Task: estimate the hybrid DFT (HSE06) result for the C–Mg complex (C(Si)–Mg(Si)) in α-quartz O2Si [P3221] (remark: the host may rearrange around C_Si–Mg_Si(+1); C_Si–Mg_Si can rearrange into a lower defect).
Answer: (+1/0) thermodynamic transition level above the valence band edge 1.23 eV and (+1/0) thermodynamic transition level below the conduction band edge 6.56 eV